Relaxed structures from a DFT study of interstitial Cu at the Ga core of the Lomer edge dislocation in GaAs (F-43m)

They can include metastable forms and reference structures, such as a clean host or a free molecule. Learned potentials proposed many of the starting structures, and made any amorphous part.

The defect in the dipole's cell (As280CuGa280, charge +1), relaxed in r2SCAN:
561
Lattice="19.9079 -20.1493 -2.0116 19.9108 20.1493 1.9971 0 0 16.0337" pbc="T T T"
Ga 19.925 -18.01 -0.008
As 22.017 -16.554 -0.01
As 18.06 -16.509 -0.008
Ga 24.426 -12.264 -0.022
Ga 20.435 -12.246 -0.009
Ga 16.541 -12.139 -0.006
Ga 12.63 -11.976 -0.005
As 26.504 -10.867 -0.019
As 18.528 -10.751 -0.007
As 22.446 -10.804 -0.012
As 10.615 -10.672 -0.004
As 14.636 -10.675 -0.006
Ga 8.632 -6.677 -0.003
Ga 12.597 -6.674 -0.005
Ga 16.498 -6.564 -0.006
Ga 20.37 -6.476 -0.009
Ga 24.379 -6.465 -0.012
Ga 28.468 -6.372 -0.015
Ga 32.578 -6.375 -0.014
As 10.613 -5.361 -0.005
As 6.725 -5.227 -0.004
As 14.503 -5.224 -0.004
As 18.357 -5.04 -0.008
As 22.32 -5.027 -0.01
As 26.357 -4.972 -0.012
As 34.689 -4.976 -0.013
As 30.524 -4.852 -0.013
Ga 9.399 -1.248 -0.001
Ga 11.834 -1.242 0.003
Ga 5.517 -0.856 -0.011
Ga 1.513 -0.759 -0.003
Ga 15.705 -0.84 -0.011
Ga 19.705 -0.747 -0.008
Ga 23.734 -0.699 -0.01
Ga 37.31 -0.702 -0.015
Ga 27.821 -0.619 -0.012
Ga 33.225 -0.62 -0.013
As 19.538 -19.407 1.998
Ga 18.282 -15.094 1.998
Ga 22.241 -15.139 2.002
As 20.318 -13.668 1.997
As 24.315 -13.706 1.993
As 16.471 -13.516 1.999
Ga 18.529 -9.358 1.998
Ga 22.453 -9.361 1.995
Ga 26.501 -9.382 1.99
Ga 30.523 -9.393 1.988
Ga 10.615 -9.331 2.001
Ga 14.625 -9.331 1.999
As 8.606 -8.016 2.002
As 12.623 -8.014 2
As 16.577 -7.931 1.999
As 20.469 -7.898 1.996
As 24.463 -7.925 1.993
As 28.511 -7.87 1.991
Ga 10.614 -4.033 2.001
Ga 6.839 -3.872 2.001
Ga 14.389 -3.867 2.001
Ga 18.17 -3.632 1.997
Ga 22.136 -3.597 1.995
Ga 26.223 -3.517 1.993
Ga 34.821 -3.521 1.991
Ga 30.522 -3.358 1.991
As 8.784 -2.517 1.999
As 12.44 -2.516 2.003
As 5.104 -2.232 2.002
As 16.119 -2.223 1.999
As 20.054 -2.151 1.996
As 24.062 -2.117 1.995
As 36.982 -2.121 1.99
As 28.225 -2.021 1.993
As 32.822 -2.023 1.991
Ga 7.976 1.757 1.988
Ga 13.254 1.832 2.016
Ga 3.944 2.029 2.02
Ga 17.225 2.091 1.997
Ga 21.209 2.143 1.996
Ga 25.137 2.206 1.995
Ga 35.913 2.205 1.99
Ga 28.794 2.684 1.993
Ga 32.257 2.683 1.992
As 10.687 3.123 1.973
As 6.148 3.519 1.994
As 15.056 3.493 1.998
As 19.123 3.589 1.997
As 23.079 3.639 1.996
As 26.773 3.935 1.994
As 34.278 3.935 1.992
As 30.526 4.281 1.993
Ga 12.641 7.739 1.983
Ga 8.593 7.751 1.976
Ga 16.715 7.869 1.997
Ga 20.705 7.9 1.996
Ga 24.598 8.009 1.995
Ga 28.511 8.172 1.994
As 10.619 9.254 1.993
As 14.637 9.274 1.996
As 18.691 9.338 1.997
As 22.611 9.397 1.995
As 26.504 9.472 1.995
Ga 24.641 13.582 1.995
Ga 16.759 13.679 1.998
Ga 20.767 13.668 1.996
As 18.818 15.118 1.996
As 22.78 15.104 1.994
Cu 8.553 4.039 2.679
Ga 19.936 -18.006 4.002
As 22.031 -16.563 4.002
As 18.066 -16.51 4.001
Ga 24.421 -12.269 4.009
Ga 20.434 -12.246 4.003
Ga 16.541 -12.139 4.003
Ga 12.629 -11.976 4.004
As 26.506 -10.88 3.993
As 18.527 -10.751 4.003
As 22.445 -10.804 4.001
As 10.614 -10.671 4.005
As 14.636 -10.675 4.003
Ga 8.632 -6.677 4.006
Ga 12.597 -6.674 4.004
Ga 16.498 -6.564 4.003
Ga 20.37 -6.476 4.001
Ga 24.379 -6.465 3.998
Ga 28.468 -6.372 3.996
Ga 32.578 -6.375 3.996
As 10.613 -5.361 4.006
As 6.725 -5.227 4.007
As 14.503 -5.225 4.005
As 18.358 -5.04 4.003
As 22.32 -5.027 3.999
As 26.357 -4.972 3.997
As 34.689 -4.976 3.996
As 30.524 -4.852 3.996
Ga 9.394 -1.251 4.003
Ga 11.83 -1.244 4.004
Ga 5.511 -0.869 4.022
Ga 1.506 -0.764 4.014
Ga 15.711 -0.845 4.012
Ga 19.706 -0.748 4.002
Ga 23.735 -0.699 3.999
Ga 37.308 -0.703 3.995
Ga 27.822 -0.619 3.997
Ga 33.225 -0.62 3.996
As 7.698 0.479 4.041
As 13.509 0.498 4.041
As 3.65 0.665 4.037
As 17.57 0.69 4.004
As 21.595 0.744 4.001
As 25.627 0.818 4
As 35.42 0.818 3.994
As 29.282 1.346 3.997
As 31.767 1.346 3.996
Ga 10.746 4.629 4.023
Ga 14.858 4.915 4.015
Ga 18.897 5.008 4.004
Ga 22.857 5.054 4.001
Ga 26.681 5.308 3.998
Ga 34.368 5.308 3.996
Ga 30.525 5.58 3.997
As 8.585 6.233 3.983
As 12.691 6.247 4.002
As 16.81 6.42 4.004
As 20.821 6.479 4.002
As 24.668 6.633 3.999
As 28.516 6.839 3.998
As 32.534 6.84 3.997
Ga 14.642 10.761 4.003
Ga 18.686 10.782 4.002
Ga 22.611 10.789 4
Ga 26.515 10.816 3.999
As 16.677 12.22 4.003
As 20.668 12.247 4.001
As 24.563 12.216 3.999
As 12.629 12.276 4.003
Ga 18.998 16.545 4.002
Ga 22.965 16.509 4.001
As 21.08 17.99 4.001
Ga 6.341 4.941 4.051
As 19.547 -19.406 6.006
Ga 18.285 -15.094 6.006
Ga 22.25 -15.138 6.007
As 20.323 -13.67 6.005
As 24.34 -13.733 6.004
As 16.473 -13.517 6.007
Ga 18.528 -9.358 6.007
Ga 22.451 -9.36 6.006
Ga 26.5 -9.386 6.002
Ga 30.522 -9.396 6.001
Ga 10.615 -9.331 6.01
Ga 14.625 -9.331 6.008
As 8.606 -8.016 6.011
As 12.622 -8.014 6.009
As 16.576 -7.931 6.008
As 20.468 -7.897 6.006
As 24.463 -7.927 6.001
As 28.511 -7.872 6
Ga 10.615 -4.032 6.012
Ga 6.844 -3.871 6.013
Ga 14.387 -3.865 6.009
Ga 18.17 -3.632 6.009
Ga 22.136 -3.596 6.004
Ga 26.223 -3.517 6.001
Ga 34.822 -3.52 6
Ga 30.523 -3.358 6
As 8.788 -2.515 6.013
As 12.439 -2.513 6.011
As 5.106 -2.236 6.029
As 16.12 -2.225 6.018
As 20.054 -2.151 6.006
As 24.062 -2.117 6.003
As 36.983 -2.12 6
As 28.225 -2.021 6.001
As 32.822 -2.023 6
Ga 8.172 1.915 6.008
Ga 13.073 1.913 6.024
Ga 4.032 2.095 6.024
Ga 17.195 2.094 6.008
Ga 21.2 2.145 6.005
Ga 25.133 2.206 6.004
Ga 35.916 2.206 5.999
Ga 28.793 2.684 6.002
Ga 32.257 2.683 6.001
As 10.634 3.101 6.011
As 6.225 3.466 6.021
As 15.008 3.469 6.012
As 19.106 3.585 6.007
As 23.073 3.638 6.005
As 26.771 3.935 6.002
As 34.279 3.935 6
As 30.525 4.28 6.001
Ga 12.643 7.731 6.02
Ga 16.716 7.87 6.011
Ga 20.706 7.901 6.006
Ga 24.598 8.009 6.004
Ga 28.511 8.172 6.003
As 10.618 9.243 6.003
As 14.636 9.272 6.009
As 18.692 9.339 6.008
As 22.611 9.397 6.005
As 26.504 9.472 6.004
Ga 24.641 13.582 6.004
Ga 16.759 13.679 6.008
Ga 20.767 13.668 6.007
As 18.817 15.118 6.007
As 22.779 15.104 6.007
Ga 8.597 7.733 6.058
Ga 19.943 -18.003 8.01
As 22.039 -16.565 8.009
As 18.069 -16.511 8.009
Ga 24.428 -12.276 8.006
Ga 20.436 -12.246 8.009
Ga 16.542 -12.14 8.011
Ga 12.63 -11.977 8.012
As 26.509 -10.88 8.003
As 18.529 -10.752 8.011
As 22.45 -10.809 8.007
As 10.615 -10.672 8.013
As 14.636 -10.676 8.012
Ga 8.633 -6.677 8.016
Ga 12.597 -6.674 8.014
Ga 16.497 -6.563 8.012
Ga 20.369 -6.474 8.01
Ga 24.379 -6.465 8.005
Ga 28.468 -6.372 8.004
Ga 32.578 -6.375 8.003
As 10.614 -5.361 8.016
As 6.727 -5.227 8.018
As 14.502 -5.223 8.014
As 18.356 -5.039 8.013
As 22.319 -5.027 8.008
As 26.357 -4.972 8.005
As 34.69 -4.976 8.004
As 30.524 -4.852 8.004
Ga 9.4 -1.235 8.012
Ga 11.834 -1.237 8.015
Ga 5.546 -0.824 8.018
Ga 15.687 -0.824 8.015
Ga 1.529 -0.747 8.019
Ga 19.699 -0.744 8.01
Ga 23.732 -0.698 8.007
Ga 37.315 -0.7 8.003
Ga 27.821 -0.618 8.006
Ga 33.227 -0.619 8.004
As 7.748 0.532 8.012
As 13.488 0.526 8.02
As 3.67 0.691 8.023
As 17.561 0.693 8.012
As 21.59 0.745 8.009
As 25.625 0.818 8.008
As 35.424 0.818 8.003
As 29.282 1.346 8.006
As 31.768 1.346 8.005
Ga 10.631 4.632 8.017
Ga 6.391 4.914 8.024
Ga 14.839 4.913 8.015
Ga 18.89 5.008 8.011
Ga 22.854 5.054 8.009
Ga 26.68 5.307 8.007
Ga 34.37 5.307 8.005
Ga 30.525 5.58 8.006
As 8.582 6.201 8.023
As 12.657 6.215 8.013
As 16.8 6.414 8.012
As 20.816 6.477 8.01
As 24.666 6.632 8.008
As 28.516 6.839 8.007
As 32.534 6.839 8.005
Ga 14.643 10.76 8.014
Ga 18.687 10.782 8.012
Ga 22.611 10.789 8.009
Ga 26.515 10.816 8.008
As 16.677 12.221 8.012
As 20.669 12.248 8.011
As 24.563 12.216 8.009
As 12.629 12.275 8.01
Ga 18.999 16.546 8.013
Ga 22.966 16.509 8.015
As 21.08 17.99 8.017
As 19.548 -19.405 10.013
Ga 18.286 -15.094 10.013
Ga 22.252 -15.137 10.01
As 20.324 -13.67 10.013
As 24.341 -13.732 10.009
As 16.473 -13.517 10.015
Ga 18.528 -9.358 10.014
Ga 22.452 -9.361 10.009
Ga 26.499 -9.384 10.005
Ga 30.525 -9.394 10.005
Ga 10.616 -9.332 10.018
Ga 14.625 -9.331 10.016
As 8.607 -8.017 10.02
As 12.623 -8.015 10.017
As 16.576 -7.931 10.016
As 20.469 -7.898 10.012
As 24.462 -7.925 10.008
As 28.511 -7.871 10.007
Ga 10.614 -4.025 10.018
Ga 6.845 -3.863 10.019
Ga 14.387 -3.862 10.017
Ga 18.164 -3.625 10.015
Ga 22.134 -3.595 10.011
Ga 26.222 -3.516 10.009
Ga 34.825 -3.519 10.007
Ga 30.523 -3.357 10.008
As 8.789 -2.506 10.017
As 12.44 -2.51 10.019
As 5.119 -2.215 10.021
As 16.112 -2.215 10.018
As 20.051 -2.149 10.014
As 24.061 -2.116 10.011
As 36.987 -2.119 10.007
As 28.224 -2.021 10.009
As 32.824 -2.022 10.008
Ga 8.184 1.915 10.016
Ga 13.057 1.911 10.02
Ga 4.047 2.099 10.024
Ga 17.186 2.099 10.014
Ga 21.196 2.146 10.013
Ga 25.131 2.206 10.012
Ga 35.918 2.207 10.007
Ga 28.792 2.684 10.01
Ga 32.258 2.683 10.009
As 10.619 3.107 10.018
As 6.236 3.467 10.021
As 14.997 3.468 10.017
As 19.101 3.585 10.014
As 23.071 3.638 10.013
As 26.77 3.934 10.011
As 34.28 3.934 10.009
As 30.525 4.28 10.01
Ga 8.599 7.729 10.018
Ga 12.636 7.724 10.016
Ga 16.712 7.868 10.016
Ga 20.704 7.9 10.014
Ga 24.597 8.008 10.012
Ga 28.511 8.172 10.011
As 10.617 9.246 10.014
As 14.632 9.267 10.015
As 18.689 9.336 10.015
As 22.61 9.396 10.013
As 26.503 9.471 10.012
Ga 24.643 13.583 10.014
Ga 16.761 13.681 10.016
Ga 20.768 13.669 10.017
As 18.819 15.119 10.017
As 22.781 15.104 10.019
Ga 19.939 -18.005 12.017
As 22.035 -16.564 12.014
As 18.068 -16.511 12.017
Ga 24.425 -12.269 12.005
Ga 20.436 -12.246 12.016
Ga 16.542 -12.14 12.019
Ga 12.63 -11.977 12.02
As 26.507 -10.875 12.009
As 18.528 -10.752 12.019
As 22.447 -10.806 12.013
As 10.615 -10.672 12.022
As 14.636 -10.676 12.02
Ga 8.633 -6.675 12.022
Ga 12.597 -6.673 12.02
Ga 16.497 -6.563 12.02
Ga 20.369 -6.475 12.015
Ga 24.378 -6.463 12.011
Ga 28.468 -6.371 12.01
Ga 32.58 -6.374 12.01
As 10.614 -5.359 12.021
As 6.727 -5.225 12.021
As 14.502 -5.222 12.021
As 18.356 -5.039 12.016
As 22.318 -5.026 12.015
As 26.357 -4.972 12.012
As 34.691 -4.975 12.011
As 30.524 -4.851 12.011
Ga 9.4 -1.234 12.021
Ga 11.834 -1.236 12.024
Ga 5.549 -0.822 12.022
Ga 15.684 -0.822 12.02
Ga 1.531 -0.745 12.025
Ga 19.698 -0.744 12.017
Ga 23.732 -0.698 12.015
Ga 37.315 -0.7 12.011
Ga 27.82 -0.618 12.014
Ga 33.227 -0.619 12.012
As 7.75 0.533 12.02
As 13.483 0.53 12.023
As 3.672 0.693 12.026
As 17.559 0.694 12.017
As 21.59 0.745 12.017
As 25.625 0.818 12.016
As 35.425 0.818 12.011
As 29.282 1.346 12.014
As 31.768 1.346 12.013
Ga 10.62 4.641 12.016
Ga 6.398 4.92 12.017
Ga 14.835 4.915 12.017
Ga 18.888 5.009 12.018
Ga 22.853 5.053 12.017
Ga 26.68 5.307 12.015
Ga 34.37 5.307 12.013
Ga 30.526 5.579 12.014
As 8.581 6.217 12.017
As 12.654 6.217 12.018
As 16.798 6.414 12.019
As 20.816 6.477 12.018
As 24.666 6.632 12.016
As 28.516 6.838 12.015
As 32.535 6.839 12.013
Ga 14.643 10.761 12.017
Ga 18.686 10.781 12.019
Ga 22.612 10.788 12.017
Ga 26.515 10.815 12.016
As 16.677 12.221 12.018
As 20.669 12.246 12.019
As 24.564 12.215 12.017
As 12.63 12.277 12.018
Ga 22.977 16.522 12.018
Ga 19.005 16.552 12.019
As 21.089 17.999 12.02
As 19.541 -19.407 14.02
Ga 18.285 -15.095 14.021
Ga 22.251 -15.137 14.012
As 20.323 -13.67 14.021
As 24.335 -13.721 14.011
As 16.473 -13.516 14.023
Ga 18.528 -9.358 14.022
Ga 22.451 -9.36 14.016
Ga 26.497 -9.379 14.009
Ga 30.525 -9.39 14.01
Ga 10.615 -9.331 14.025
Ga 14.625 -9.331 14.024
As 8.606 -8.016 14.026
As 12.622 -8.014 14.024
As 16.576 -7.931 14.024
As 20.468 -7.897 14.02
As 24.461 -7.923 14.016
As 28.511 -7.869 14.014
Ga 10.615 -4.028 14.026
Ga 6.844 -3.868 14.026
Ga 14.387 -3.863 14.026
Ga 18.169 -3.63 14.02
Ga 22.135 -3.596 14.019
Ga 26.223 -3.517 14.017
Ga 34.823 -3.521 14.016
Ga 30.523 -3.358 14.016
As 8.788 -2.511 14.023
As 12.44 -2.51 14.028
As 5.11 -2.229 14.016
As 16.118 -2.222 14.017
As 20.054 -2.15 14.02
As 24.062 -2.117 14.019
As 36.984 -2.12 14.014
As 28.224 -2.021 14.018
As 32.823 -2.023 14.016
Ga 8.187 1.934 14.008
Ga 13.059 1.921 14.019
Ga 4.042 2.101 14.025
Ga 17.191 2.096 14.021
Ga 21.198 2.145 14.021
Ga 25.132 2.206 14.02
Ga 35.917 2.206 14.015
Ga 28.793 2.684 14.018
Ga 32.258 2.683 14.017
As 10.618 3.118 14.026
As 6.234 3.472 14.021
As 15.001 3.47 14.021
As 19.103 3.585 14.022
As 23.072 3.638 14.021
As 26.77 3.935 14.019
As 34.28 3.935 14.017
As 30.526 4.28 14.018
Ga 8.598 7.737 14.008
Ga 12.641 7.733 14.013
Ga 16.714 7.87 14.02
Ga 20.705 7.9 14.021
Ga 24.598 8.008 14.02
Ga 28.511 8.172 14.019
As 10.619 9.25 14.019
As 14.636 9.272 14.02
As 18.691 9.337 14.022
As 22.611 9.396 14.021
As 26.504 9.471 14.02
Ga 24.644 13.584 14.02
Ga 16.761 13.681 14.022
Ga 20.769 13.67 14.021
As 18.82 15.119 14.021
As 22.782 15.106 14.019
As 7.715 0.495 15.976
As 13.502 0.51 16.007
As 3.656 0.677 16.019
As 17.568 0.691 16.024
As 21.594 0.744 16.024
As 25.627 0.818 16.024
As 35.421 0.818 16.019
As 29.282 1.346 16.023
As 31.767 1.346 16.021
Ga 10.64 4.665 16.018
Ga 6.394 4.943 15.997
Ga 14.843 4.92 16.014
Ga 18.893 5.009 16.024
Ga 22.856 5.053 16.025
Ga 26.681 5.307 16.023
Ga 34.37 5.307 16.021
Ga 30.526 5.58 16.022
As 8.584 6.229 16.019
As 12.667 6.232 16.018
As 16.804 6.417 16.026
As 20.819 6.478 16.026
As 24.667 6.632 16.024
As 28.517 6.839 16.024
As 32.535 6.839 16.022
Ga 14.643 10.762 16.024
Ga 18.687 10.782 16.026
Ga 22.611 10.789 16.025
Ga 26.515 10.816 16.024
As 16.678 12.221 16.026
As 20.669 12.248 16.025
As 24.563 12.216 16.024
As 12.631 12.278 16.025
Ga 19.001 16.548 16.026
Ga 22.969 16.513 16.023
As 21.083 17.993 16.022
